Crystal & Space group & Case & Functional & Remark & net unpaired spin inside the atomic Voronoi polyhedron [electrons] \\
\hline
ferroelectric orthorhombic hafnium oxide & - & magnesium-silicon pair (MgHf–SiHf), charge -1, spin 1/2, about C1 symmetry, nucleus: Hf with 7 O at 2.05 to 2.32 Å, 3.45 Å from the atom with the most spin & PBEsol on HSE06 geometries & this charge is never the stable one; the electron may be partly the host's own & -0.001 \\
3C-silicon carbide & - & iron dopant on a silicon site (FeSi), 3C polytype, charge +1, spin 1/2, about D2d symmetry, nucleus: Si with 4 C at 1.88 to 1.89 Å, 4.36 Å from the atom with the most spin, mean of 2 alike & PBEsol on HSE06 geometries & the ground state is unsure; may be spin-contaminated; not a gapped ground state in this method & 0.000 \\
silicon & - & tellurium-tellurium pair (TeSi–TeSi), charge +1, spin 1/2, about C3v symmetry, nucleus: Si with 4 Si at 2.35 to 2.36 Å, 4.49 Å from the atom with the most spin, mean of 3 alike & DD-PBE0 on HSE06 geometries & probably depends on the cell's size & 0.004 \\
monoclinic zirconia & P2$_1$/c, no. 14 & hafnium-oxygen pair (Hf$_{Zr}$–O$_{i}$), charge -1, spin 1/2, about C1 symmetry, nucleus: Hf with 7 O at 2.05 to 2.26 Å, part of the defect, 3.23 Å from the atom with the most spin & r2SCAN on HSE06 geometries & this charge is never the stable one & -0.005 \\